Computed values

Task: estimate the PET-OMAD-S (machine-learned potential) result for BiLa$_2$Rh$_2$ [P4/mbm, No. 127].
Answer: volume 23 Å³/atom

Task: estimate the MACE-MPA-0 (machine-learned potential) result for La$_8$Zn [I4/mmm, No. 139].
Answer: volume 34 Å³/atom

Q: What does SevenNet-l3i5 (machine-learned potential) give for RbLi2AcBi2 [C2/m]?
A: The volume is 36 Å³/atom.

Q: What does r²SCAN give for ordered Hf$_{0.5}$Zr$_{1.5}$TiNi [I4mm, No. 107]?
A: The volume is 18 Å³/atom.

Q: What does r²SCAN give for Sc6GeSe2S3 [C2/m]?
A: The volume is 19 Å³/atom.

Q: What does HSE06+D3(BJ) give for ordered TaSe$_{0.75}$S$_{1.25}$ [Cm, No. 8]?
A: The volume is 19 Å³/atom.

Q: What does PET-OMat-S (machine-learned potential) give for CaCoSi [P4/nmm, No. 129]?
A: The volume is 20 Å³/atom.

Q: What does HSE06 give for InPd4BiSb2 [Imm2]?
A: The volume is 21 Å³/atom.

Task: estimate the HSE06 result for La2Ni3Pd3Au [Cm].
Answer: volume 17 Å³/atom

Task: estimate the MACE-MPA-0 (machine-learned potential) result for ordered AlAs$_{0.6}$P$_{0.2}$Sb$_{0.2}$ [Cm, No. 8].
Answer: volume 24 Å³/atom

Task: estimate the HSE06 result for CaY2Se4 [Imma].
Answer: volume 28 Å³/atom

Q: What does HSE06 give for BaO$_8$Sr$_2$V$_2$ [R3m, No. 160]?
A: The volume is 15 Å³/atom.

Task: estimate the CHGNet 0.3.0 (machine-learned potential) result for CdCoOS [P4/nmm].
Answer: volume 17 Å³/atom

Task: estimate the MACE-MPA-0 (machine-learned potential) result for Cu$_3$LaP$_2$ [C2/m, No. 12].
Answer: volume 16 Å³/atom

Q: What does MACE-MPA-0 (machine-learned potential) give for IrO$_4$Sr [C2/c, No. 15]?
A: The volume is 15 Å³/atom.

Q: What does PET-OMat-S (machine-learned potential) give for Co3RhSb8 [P1]?
A: The volume is 21 Å³/atom.